Calculated properties

We ran r²SCAN on La$_2$Ru (space group Pnma) and found that its electronic density of states at the Fermi level N(E$_F$) is 0.61 per eV per atom.
When Sc4RhIr2 (space group R-3m) is calculated with r²SCAN, the reflectance at 450 nm is 39 %, the reflectance at 550 nm is 52 %, the reflectance at 633 nm is 59 % and the reflectance at 650 nm is 59 %.
We ran r²SCAN+rVV10 on La$_2$PbSb (space group Cmcm) and found that its DOS at E$_F$ with SOC is 0.54 per eV per atom.
When C$_2$CsEuO$_6$ (space group C2/c) is calculated with r²SCAN, the average electron effective mass is 4.90 m0.
We ran r²SCAN+rVV10 on As3AuTe4 (space group No. 139) and found that its shear modulus μ is 27.7 GPa, its elastic modulus is 73.9 GPa, its negative ratio of transverse to axial strain is 0.33, its density ρ is 7.83 g/cm^3, its B is 74.5 GPa and its universal anisotropy is 1.9.
We ran r²SCAN on Ge$_3$La$_5$Se (space group P6$_3$/mcm) and found that its net spin moment is 0.11 μB per atom.
When Fe$_2$MgO$_6$Sn (space group R3) is calculated with r²SCAN+U, the size of the spin moment per iron atom with spin-orbit interaction included is 3.92 Bohr magnetons.
We ran r²SCAN on PS$_4$Si$_3$Y$_8$ (space group R$\bar{3}$m) and found that its occupation n_4d per Y atom is 2.0, its occupation n_3p per Si atom is 3.2, its centroid of the occupied Si 3p PDOS (E$_F$ = 0) is -1.61 eV, its occupation n_3p per P atom is 4.0, its centroid of the occupied P 3p PDOS (E$_F$ = 0) is -2.94 eV and its occupation n_3p per S atom is 4.7.
We ran r²SCAN on FePt2 (space group C2/m) and found that its ω$_p$ is 5.77 eV, its rms Fermi velocity ⟨v_F²⟩^(1/2) is 5.15 ×10⁵ m/s, its ρλ is 9.18 ×10⁻¹⁶ Ω m², its ω$_p$,min is 4.85 eV, its ħω_p (max) is 7.09 eV and its ρλ product along the best axis is 5.78 ×10⁻¹⁶ Ω m².
We ran r²SCAN+rVV10 shifted to the HSE06 gap on Co(C$_2$H$_8$N$_2$)(C$_2$O$_4$) (space group P$\bar{1}$) and found that its direct absorption onset at α = 1 μm⁻¹ is 4.06 eV, its theoretical blueshift of the absorption onset from the bandgap is 0.33 eV, its direct absorption onset at α = 10 μm⁻¹ is 4.30 eV, its 589 nm absorption coefficient due to k-conserving transitions is 0.00 per μm and its ideal solar cell efficiency for a 0.5 μm thick absorber with direct absorption only is 0.0 %.
We ran r²SCAN+rVV10 on CsHgSe$_3$Y (space group Cmcm) and found that its dE_g/dP is 29.9 meV/GPa, its theoretical bandgap volume deformation potential α$_V$ is -0.80 eV, its theoretical derivative of the smallest direct gap with respect to ln V is -0.80 eV and its B is 26.7 GPa.
We ran r²SCAN on Ge$_2$Ru$_2$Sm (space group I4/mmm) and found that its optical absorption per unit volume of a small spherical particle in water between 400 and 700 nm is 17 μm²/μm³ and its optical absorption per unit volume of a small spherical particle in water between 700 and 1350 nm is 8.0 μm²/μm³.
We ran r²SCAN on ClNa$_3$O (space group Pm$\bar{3}$m) and found that its C11 is 82.0 GPa, its C12 is 15.0 GPa and its C44 is 21.5 GPa.
When FrK$_2$Po$_4$Ta (space group I$\bar{4}$2m) is calculated with r²SCAN+rVV10, the density ρ is 6.23 g/cm^3 and the DFT+SOC formation energy is -0.606 eV per atom.
We ran r²SCAN on AlAuLa (space group Pnma) and found that its Re(ε) at 633 nm is 0.71 and its Im(ε) at 633 nm is 20.
When Ni$_2$YZr (space group P2$_1$/m) is calculated with r²SCAN (remark: metallic, and in good metals electrons carry most of the heat), the K/μ is 3.53, the longitudinal wave velocity is 4.64 km s⁻¹, the transverse sound velocity is 2.11 km s⁻¹, the average sound speed v$_{avg}$ is 2.37 km s⁻¹, the Debye characteristic temperature is 269 K and the minimum lattice thermal conductivity is 0.71 W/(m·K).